Formula	Symmetry	Method	Sizes of spin moments (with spin-orbit coupling, Po) [μB]
Sb3PoO9	Cmcm	r2SCAN	0.16